formula	space group	functional	volume [Å³/atom]
CsAs3O4Cl2	C2	r2SCANh	22
bismuth magnesium telluride Bi₂MgTe₄	No. 166	rev-vdW-DF2	33